According to r2SCAN, orthorhombic BaAg10Zn2 (space group #69) has a bare conduction-electron plasma energy Ep of 4.98 eV, an unscreened plasma energy (minimum over polarisation directions) of 4.84 eV, a lowest plasmon excitation energy of 7.43 eV, a plasmonic quality factor −ε1/ε2 at 633 nm of 1.8, a total solar absorptance of an opaque surface of 21 % and a visible light transmittance of a 10 nm film of 36 %.
At the HSE06 level, monoclinic CsTc3Se4Br2 (space group #14) shows a computed smallest direct band-gap energy Eg,dir of 1.78 eV and a computed E_gap with SO coupling of 1.53 eV.
According to r2SCAN, hexagonal Hf6RhGa2 (space group #189) has a ρ × λ (worst axis) of 23.7 ×10⁻¹⁶ Ω m².
At the r2SCAN level, BaPdAuAl2 (space group P4/nmm) shows a real part of the dielectric function at 633 nm of -11 and an imaginary permittivity ε″ at 633 nm of 14.
According to r2SCAN shifted to the HSE06 gap, tetragonal Rb3Ta(O2)4 (rubidium tetraperoxotantalate) (space group #121) has a photon energy at which the direct absorption coefficient reaches 1 μm⁻¹ of 5.74 eV, a computed onset energy in excess of the band gap Eg of 0.28 eV, a photon energy at which the direct absorption coefficient reaches 10 μm⁻¹ of 6.02 eV, a 589 nm absorption coefficient due to k-conserving transitions of 0.00 per μm and an ideal solar cell efficiency for a 0.5 μm thick absorber with direct absorption only of 0.0 %.
At the r2SCAN level, tetragonal K4Cu3Cl10 (space group #139) shows a G of 14.3 GPa, an elastic modulus of 37.5 GPa, a ν of 0.31, a ρ_calc of 2.92 g cm⁻³, a modulus of hydrostatic compression of 33.5 GPa and an AU of 0.22.
According to r2SCAN+rVV10, C17H13CuN3O6 (space group C2) has a n(N 2p) per atom summed over filled states of 3.1, a centroid of the occupied N 2p PDOS (E_VBM = 0) of -5.62 eV, a n(H 1s) per atom summed over filled states of 0.6, a centroid of the occupied H 1s PDOS (E_VBM = 0) of -6.37 eV, a n(Cu 3d) per atom summed over filled states of 9.3 and a centroid of the occupied Cu 3d PDOS (E_VBM = 0) of -2.07 eV.
According to r2SCAN+rVV10 shifted to the HSE06 gap, monoclinic Tl2Cu2ThTe4 (space group #12) has a computed onset energy in excess of the band gap Eg of 0.49 eV, a photon energy at which the direct absorption coefficient reaches 10 μm⁻¹ of 2.26 eV, a 589 nm absorption coefficient due to k-conserving transitions of 5.1 per μm and an ideal solar cell efficiency for a 0.5 μm thick absorber with direct absorption only of 19.5 %.